Within r²SCAN, the (11-20) surface of V2AlC MAX phase (P63/mmc) (5.8 Å film) is found to have an electron work function of 3.96 eV.
The (100) surface of RhTe2 (Pnnm) (8.1 Å film) was studied in PBE, where its electron work function equals 4.55 eV.
The (1 1 0) facet of B2 PtAl (13.0 Å slab) was studied in PBEsol, where its electron work function equals 4.85 eV.
Within RPBE, the (1 0 0) facet of ordered Ta0.5Nb0.5Te4 (P422) (13.3 Å slab) is found to have an electron work function of 4.44 eV.
Within WC, the (010) surface of Ga2AlAsSb2 (Imm2) (6.4 Å film) (remark: doubtful) is found to have an electron work function of 4.64 eV.
A two-dimensional structure of TaSn2S5Se (Cm) (1 ML) was studied in r2SCAN+rVV10 (remark: doubtful), where its electron work function equals 5.85 eV.
The (0 1 0) facet of Nb2WVO8 (Cmm2) (6.8 Å slab) was studied in r²SCAN (remark: not the ground state), where its electron work function equals 4.96 eV.
Within r²SCAN, the (1 1 1) facet of L12 PtNi3 (Pm-3m) (8.4 Å slab) is found to have an electron work function of 4.83 eV.
Within PBE, the (0 1 0) facet of Nb3TiO8 (Cmmm) (3.5 Å slab) is found to have an electron work function of 5.24 eV.
The (1 0 0) facet of TiTaGe2Si2 (C2) (4.3 Å slab) was studied in PBE, where its electron work function equals 4.35 eV.
Within PBE, the (0 1 0) facet of ordered Ta0.5Nb0.5As0.5P0.5 (Imm2) (6.8 Å slab) is found to have an electron work function of 4.76 eV.
The (1 1 1) facet of gold (Au) (Fm-3m) (7.1 Å slab) was studied in r2SCAN+D3(BJ), where its electron work function equals 5.19 eV. Experimentally, it has a work function of 5.3 eV (single crystal, (111) face).
Within WC, the (1 0 1) facet of θ-Al2Cu (I4/mcm) (9.4 Å slab) is found to have an electron work function of 4.57 eV.
Within PBE, the (1 1 0) facet of NiCuAl2 (P4/mmm) (8.3 Å slab) is found to have an electron work function of 4.70 eV.
The (010) surface of orthorhombic NiGe (Pnma) (7.0 Å film) was studied in PBEsol, where its electron work function equals 4.62 eV.
A (110)-cut slab of cesium hexachlorotungstate(IV) (Cs2WCl6) (with a thickness of about 7 Å) was studied in r²SCAN, where its electron work function equals 4.20 eV.
The (100) surface of PdNiGe2 (Pmn21) (5.3 Å film) was studied in r²SCAN, where its electron work function equals 4.40 eV.
Within r²SCAN, the (1 0 0) facet of TiNiSi2 (Pmn21) (7.6 Å slab) is found to have an electron work function of 4.35 eV.
Within PBEsol, the (0 1 0) facet of Fe3CoPdNi (Amm2) (7.3 Å slab) is found to have an electron work function of 4.68 eV.
The (11-20) facet of α-tantalum hemicarbide (P-3m1) (7.7 Å slab) was studied in PBE, where its electron work function equals 3.65 eV.
Within PBE+D3(BJ), the (110) surface of beta-brass (CuZn) (Pm-3m) (10.3 Å film) is found to have an electron work function of 4.65 eV.
Within BLYP, the (11-20) surface of hcp Ag (P63/mmc) (4.3 Å film) is found to have an electron work function of 4.08 eV. When Ag (Fm-3m) is measured, the work function is 4.74 eV.
The (0 1 0) facet of Sc2Pt3Si2 (Pbam) (4.3 Å slab) was studied in PBEsol, where its electron work function equals 3.85 eV.
The (1 0 0) facet of LiMnAs (P4/nmm) (7.6 Å slab) was studied in PBE (remark: not the ground state), where its electron work function equals 3.27 eV.